First-principles data

FeRh4In5 [P4/mmm] was studied in MACE-MPA-0 (machine-learned potential), where its atomic volume equals 16.9 Å3/atom.
Within rev-vdW-DF2, TiSnS2Se2 [P-3m1] is found to have an atomic volume of 22.4 Å3/atom.
Within DFT-r2SCAN, VNiSi [P-62m] (remark: not the ground state) is found to have an atomic volume of 12.2 Å3/atom.
Within PET-OMat-S+D3(BJ) (machine-learned potential), ordered ZnS0.25Se0.75 [Pmm2] is found to have an atomic volume of 21.8 Å3/atom.